First-principles data

formula  case  method  remark  mean energy of the lowest majority-spin Ce f level in the conduction band (above the valence band edge) [eV]  bottom of the lowest majority-spin Ce f level in the conduction band (above the valence band edge) [eV]  top of the lowest majority-spin Ce f level in the conduction band (above the valence band edge) [eV]  filling of the lowest majority-spin Ce f level in the conduction band [%]  share on Ce of the lowest majority-spin Ce f level in the conduction band [%]
MgZnO₂ (Pmc2₁) with 3.12% Ce on the Mg site, 6.6×10²⁰ Ce atoms/cm³  ordered alloy, periodic array of neutral dopants, at the undoped r2SCAN lattice, no spin-orbit coupling  LAK on r2SCAN geometries  not checked against measurements  3.08  3.08  3.08  100  99
β-Ga2O3 (C2/m) with Ce on 1.67% of the Ga sites (6.3×10²⁰ cm⁻³)  periodic array of neutral dopants, site beside 6 O, at the undoped r2SCAN lattice, no spin-orbit coupling  TASK on r2SCAN geometries  not checked against measurements; dopant states pin the Fermi level, so the carrier count is an estimate  4.44  4.43  4.44  83  99